Simulation summary

AlNbO4 [Cmmm] by HSE06@PBE → computed lowest direct band-gap energy E_dir 3.445 eV